formula & case & method & remark & C_Q (e²qQ/h) of ¹⁷O [MHz] \\
\hline
amorphous InGaZnO4 & O atom (bonded to 3 In and 1 Ga; 3.60 Å from the defect) at interstitial H (charge -1; as a hydroxyl; nearest metals Ga at 2.4 Å, Zn at 2.7 Å, In at 2.7 Å, Ga at 2.9 Å and Ga at 3.0 Å) & HSE06 on r2SCAN geometries & such values missed their lab check; a learned potential made the glass; metals trap two of the electrons, and in HSE06 such forms are almost never as stable as charge +1; includes a lasting rearrangement of the glass & 2.91 \\